First-principles data

r2SCAN+rVV10 with HSE06 band edges run on NaScO2(10-14)/SrO(100) stack finished: valence band lineup (NaScO2 measured from SrO) = -0.622 eV, conduction band lineup (NaScO2 measured from SrO) = 0.391 eV
r2SCAN+rVV10 run on IrO2(110)/Nb5B6(010) finished: work of separation = 5.41 J m-2, d_min (film–substrate) = 2.13 Å, work function difference (IrO2 minus Nb5B6) = 2.05 eV
r2SCAN+rVV10 run on Ni5Lu2B4 in C2/m finished: adhesion energy per unit area on Cu(001) calculated with r2SCAN+rVV10 = 3.20 J m-2
DFT-r2SCAN run on Nb3Hf gate electrode on amorphous Al2O3 (remark: a learned potential made the glass; this method failed a lab check: effective work function on HfO₂) finished: WF_eff = 3.83 eV
r2SCAN+rVV10 with HSE06 band edges run on monolayer InSe on Ga(010) (remark: this method failed a lab check: a barrier's change between two contacts, against spectra) finished: n-type Schottky barrier height = 0.280 eV, p-type Schottky barrier height = 2.13 eV
r2SCAN+rVV10 with HSE06 band edges run on YTaO4(001)/NaMgF3(010) stack finished: valence band lineup (YTaO4 measured from NaMgF3) = 1.11 eV, conduction band lineup (YTaO4 measured from NaMgF3) = -2.87 eV
DFT-r2SCAN run on Au contact on BeTe(110) finished: γ_int = 0.877 J m-2
r2SCAN+rVV10 with HSE06 band edges run on RbIO3(11-20)/cubic C(110) stack finished: valence band lineup (RbIO3 measured from C) = 0.0424 eV, conduction band lineup (RbIO3 measured from C) = -1.67 eV
r2SCAN+rVV10 with HSE06 band edges run on Fm-3m Pd(100) on I-42d ZnSnP2(110), fit 4 (remark: this method failed a lab check: a barrier's change between two metals on one substrate) finished: n-type Schottky barrier height = 0.959 eV, p-type Schottky barrier height = 0.758 eV
HSE06+SOC run on interface of In0.1875Al0.125Ga0.6875As with In0.4375Ga0.5625As0.3125P0.6875, coherently strained to (001)-oriented GaAs finished: conduction band lineup (In0.4375Ga0.5625As0.3125P0.6875 measured from In0.1875Al0.125Ga0.6875As) = 0.0880 eV, valence band lineup (In0.1875Al0.125Ga0.6875As measured from In0.4375Ga0.5625As0.3125P0.6875) = 0.248 eV, calculated band gap of In0.1875Al0.125Ga0.6875As = 1.23 eV, calculated band gap of In0.4375Ga0.5625As0.3125P0.6875 = 1.57 eV
DFT-r2SCAN run on Y3Si5 contact on CdS(10-10) finished: γ_int = -0.639 J m-2
r2SCAN+rVV10 with HSE06 band edges run on VSe2/1L-antimonene (remark: this method failed a lab check: a barrier's change between two contacts, against spectra) finished: n-type Schottky barrier height = 1.30 eV, p-type Schottky barrier height = 0.167 eV
r2SCAN+rVV10 with HSE06 band edges run on tetragonal GeO2(110)/InGaSb2(100) [zincblende (110)] stack finished: valence band lineup (GeO2 measured from InGaSb2) = -3.20 eV, conduction band lineup (GeO2 measured from InGaSb2) = 0.438 eV
r2SCAN+rVV10 with HSE06 band edges run on P-3m1 Ba3MgNb2O9(01-11) on P63/mmc WSe2(0001), fit 2 finished: valence band lineup (Ba3MgNb2O9 measured from WSe2) = -1.79 eV, conduction band lineup (Ba3MgNb2O9 measured from WSe2) = 1.05 eV
DFT-r2SCAN run on Pb contact on GaSb(110) finished: γ_int = 0.469 J m-2
HSE06 with spin-orbit coupling where it matters, at 300 K run on ordered Mg0.5Zn0.5S in Pna21 finished: HSE06 electron DOS mass = 0.24 m_0
r2SCAN+rVV10 run on MgB9N(0001)/RbF(100) finished: work of separation = 0.553 J m-2, d_min (film–substrate) = 1.92 Å, interface dipole = 3.10 eV
r2SCAN+rVV10 run on Cr2Ag2O7 in P-1 finished: crystal density = 5.11 g/cc, decomposition energy ΔEd (compound minus competing phases) = -17 meV/atom, cohesive energy per atom = 4.47 eV per atom [measured: density 4.77 g/cm³]
r2SCAN+rVV10 run on BaBr2(100)/rhombohedral Al2O3(01-12), coincidence cell 2 finished: work of separation = 0.614 J m-2, d_min (film–substrate) = 2.49 Å, interface dipole = 0.0734 eV
r2SCAN+rVV10 run on CuMnAs(001)/ScAl3(100) finished: work of separation = 3.39 J m-2, d_min (film–substrate) = 2.43 Å, work function difference (CuMnAs minus ScAl3) = 0.569 eV
r2SCAN+rVV10 with HSE06 band edges run on AlInN2(100) [wurtzite (11-20)]/InN(10-10) stack finished: valence band lineup (AlInN2 measured from InN) = -0.851 eV, conduction band lineup (AlInN2 measured from InN) = 0.980 eV
r2SCAN+rVV10 run on Pmn21 AgCu2PS4(010) on R-3m Sb2Te3(0001) finished: work of separation = 0.276 J m-2, d_min (film–substrate) = 3.53 Å, interface dipole = 0.0448 eV
r2SCAN+rVV10 run on P6/mmm YCu5(10-10) on Pm-3n Nb3Ge(100) finished: work of separation = 3.39 J m-2, d_min (film–substrate) = 2.40 Å, work function difference (YCu5 minus Nb3Ge) = 0.667 eV
r2SCAN+rVV10 with HSE06 band edges run on InSe(0001) (P-6m2)/ScAlN2(010) [wurtzite (10-10)] stack finished: valence band lineup (InSe measured from ScAlN2) = -0.455 eV, conduction band lineup (InSe measured from ScAlN2) = -3.56 eV
r2SCAN+rVV10 run on Hf(0001)/BaHfN2(001) (remark: this method failed a lab check: work of separation) finished: work of separation = 1.37 J m-2
r2SCAN+rVV10 run on Al(100)/V8N(110), coincidence cell 3 finished: work of separation = 4.27 J m-2, d_min (film–substrate) = 2.58 Å, work function difference (Al minus V8N) = 0.470 eV
r2SCAN+rVV10 run on NaH(100)/Si(100) finished: work of separation = 0.687 J m-2, d_min (film–substrate) = 1.54 Å, interface dipole = -1.71 eV
r2SCAN+rVV10 run on Ni2Ge(001)/Cu2HgGeS4(110) finished: d_min (film–substrate) = 2.18 Å, interface dipole = -0.483 eV
r2SCAN+rVV10 run on Pnma PdGe(101) on P63/mmc LaSeF(10-12), fit 2 finished: d_min (film–substrate) = 2.52 Å, interface dipole = 1.28 eV
r2SCAN+rVV10 run on Fm-3m YH2(110) on Ia-3 Gd2O3(110) finished: d_min (film–substrate) = 2.17 Å, interface dipole = 0.591 eV
DFT-r2SCAN run on Al5Pd2Hf in I4/mmm finished: volume per atom = 15.6 Å^3/atom
r2SCAN+rVV10 with HSE06 band edges run on PtO2/HgI2 bilayer finished: conduction band lineup (PtO2 measured from HgI2) = -0.813 eV